Simulation summary

[PET-MAD-S 1.6+D3(BJ) (machine-learned potential)] CaF2I2Zn (R-3m, #166): lowest zone-centre optic mode frequency (negative when imaginary) = -83.20 cm-1
[optB88-vdW] PdNiZn2 (Pmmm), +3.6% shear strain between [100] and [001]: mean density of states in a window of roughly ±0.2 eV centred on EF = 0.281 states/eV per atom, Fermi velocity averaged over the Fermi surface = 7.897 10⁵ m/s, strain energy = 2.552 meV atom⁻¹, shear stress component = 1.804 GPa
[rigid-ion Morse (force field)] MgO2Zn (R3m, #160), (0001) biaxial strain, ε = +1.6%: average volume per atom = 12.1 A^3/atom
[MACE-MPA-0 (machine-learned potential)] Ge2Si4Ta2W (C2, #5): average volume per atom = 14.6 A^3/atom